DFT results

| Crystal | Space group | System | Method | Remark | Result | experiment |
|---|---|---|---|---|---|---|
| AgZn2AlSeS3 | Cm | - | GGA-PBEsol | - | one-third of the trace of the high-frequency dielectric tensor 6.506; direction-averaged n(0) 2.551 | - |
| zinc-blende BeS | F-43m | at 4.5 GPa | r²SCAN | - | one-third of the trace of the high-frequency dielectric tensor 5.011; direction-averaged n(0) 2.239; ne − no 0.000 | - |
| Cd2GeSe4 | I-42m | - | r²SCAN+D3(BJ)-ATM | - | one-third of the trace of the high-frequency dielectric tensor 6.141; direction-averaged n(0) 2.478 | - |
| K3Ag3P2 | R-3m | - | r²SCAN+D4 | - | one-third of the trace of the high-frequency dielectric tensor 6.944; direction-averaged n(0) 2.635 | - |
| Lu2NbVO8 | I-4 | - | GGA-PBEsol | - | one-third of the trace of the high-frequency dielectric tensor 5.207; direction-averaged n(0) 2.282; ne − no -0.097 | - |
| CsLaTe2 | R3m | - | GGA-PBEsol | - | one-third of the trace of the high-frequency dielectric tensor 6.290; direction-averaged n(0) 2.508; ne − no -0.291 | - |
| LaLuCu2O2Te2 | P4mm | - | PBEsol+U | - | one-third of the trace of the high-frequency dielectric tensor 9.373; direction-averaged n(0) 3.062 | - |
| YScInGaN4 | Pm | - | r²SCAN+D3(BJ) | - | one-third of the trace of the high-frequency dielectric tensor 6.409; direction-averaged n(0) 2.532 | - |
| Pb3ZnSTe3 | Amm2 | - | GGA-PBEsol | doubtful | one-third of the trace of the high-frequency dielectric tensor 17.77; direction-averaged n(0) 4.215 | - |
| CsK2OCl | P4/mbm | same cell size and shape as RbK2OCl | GGA-PBEsol | doubtful | one-third of the trace of the high-frequency dielectric tensor 3.089; direction-averaged n(0) 1.758 | - |
| Li3VSe2Te2 | Cmm2 | - | GGA-PBEsol | doubtful | one-third of the trace of the high-frequency dielectric tensor 4.501; direction-averaged n(0) 2.122 | - |
| Zn4InGaO7 | P63/mmc | +1% [1-100] uniaxial strain | GGA-PBEsol | doubtful | one-third of the trace of the high-frequency dielectric tensor 4.811; direction-averaged n(0) 2.193 | - |
| CaHgCl2 | R-3m | shear strain of +3.38% between the [0001] and [11-20] directions | DFT-LDA | - | one-third of the trace of the high-frequency dielectric tensor 3.265; direction-averaged n(0) 1.807 | - |
| Mg2SnO4 | Cmc21 | at p = 5 GPa | N12 | - | one-third of the trace of the high-frequency dielectric tensor 3.587; direction-averaged n(0) 1.894 | - |
| Ba2AuAs | R-3m | - | GGA-PBEsol | doubtful | one-third of the trace of the high-frequency dielectric tensor 13.14; direction-averaged n(0) 3.626 | - |
| ordered Ba0.25Sr0.75ClI | I4mm | - | r²SCAN | - | one-third of the trace of the high-frequency dielectric tensor 3.258; direction-averaged n(0) 1.805; ne − no -0.049 | - |
| RbMgSb | P4/nmm | at p = 1.5 GPa | DFT-LDA | doubtful | one-third of the trace of the high-frequency dielectric tensor 7.771; direction-averaged n(0) 2.788 | - |
| Ge2O3 | R-3 | - | HLE16 | - | one-third of the trace of the high-frequency dielectric tensor 3.649; direction-averaged n(0) 1.910; ne − no -0.118 | - |
| LiIn2AlCl6 | Fm-3m | - | GGA-PBEsol | - | one-third of the trace of the high-frequency dielectric tensor 4.426; direction-averaged n(0) 2.104; ne − no 0.000; lowest zone-center optical phonon frequency (negative if imaginary) -28.35 cm⁻¹ | - |
| ordered K0.5Na0.5CN | Pmc21 | - | DFT-LDA | - | one-third of the trace of the high-frequency dielectric tensor 1.661; direction-averaged n(0) 1.289 | K0.5Na0.5CN (phase not stated): refractive index = 1.465 (at 589 nm) |
| Cs4AuCuAs2 | C2/m | -0.75% uniaxial strain along [100] | GGA-PBEsol | doubtful | one-third of the trace of the high-frequency dielectric tensor 7.565; direction-averaged n(0) 2.751 | - |
| Zn2SiTe4 | I-42m | - | BLYP+U | - | one-third of the trace of the high-frequency dielectric tensor 8.636; direction-averaged n(0) 2.939 | - |
| RbK2YI6 | R-3 | - | GGA-PBEsol | - | one-third of the trace of the high-frequency dielectric tensor 3.183; direction-averaged n(0) 1.784; ne − no 0.049 | - |
| PbCd2SeS2 | Cm | - | GGA-PBEsol | - | one-third of the trace of the high-frequency dielectric tensor 7.021; direction-averaged n(0) 2.650 | - |
| Y2Au2S3O | Pm | - | GGA-PBEsol | - | one-third of the trace of the high-frequency dielectric tensor 7.604; direction-averaged n(0) 2.758 | - |
| ordered Mg0.5Cd0.5Te0.75S0.25 | Cm | - | GGA-PBEsol | doubtful | one-third of the trace of the high-frequency dielectric tensor 6.720; direction-averaged n(0) 2.592 | - |
| CaMg3Se4 | Cm | - | GGA-PBEsol | - | one-third of the trace of the high-frequency dielectric tensor 4.640; direction-averaged n(0) 2.154 | - |
| Fr2Na3Br2Cl3 | Cm | - | GGA-PBEsol | - | one-third of the trace of the high-frequency dielectric tensor 2.749; direction-averaged n(0) 1.658 | - |
| Rb2CuAgZn2Se4 | C2/m | uniaxial strain ∥ [100]: -2.4%, transverse dimensions constant | GGA-PBEsol | - | one-third of the trace of the high-frequency dielectric tensor 5.944; direction-averaged n(0) 2.438 | - |
| LaBiO2Se | I4mm | on the lattice of LaBiO2Te | r²SCAN | doubtful: two programs disagree under PBEsol | one-third of the trace of the high-frequency dielectric tensor 7.585; direction-averaged n(0) 2.754 | - |
| CuAgGa2Br8 | C2 | - | r²SCAN | - | one-third of the trace of the high-frequency dielectric tensor 3.422; direction-averaged n(0) 1.850 | - |
| Mg2CuGaSe4 | I-42m | +1.6% [110] uniaxial strain | GGA-PBEsol | doubtful | one-third of the trace of the high-frequency dielectric tensor 7.369; direction-averaged n(0) 2.715 | - |